DFT results

According to DFT-r2SCAN, Nb4RuPt3 in Pmmm has an average partial charge on niobium by Bader partitioning of 1.11 e, an average partial charge on ruthenium by Bader partitioning of -0.68 e and an average partial charge on platinum by Bader partitioning of -1.26 e.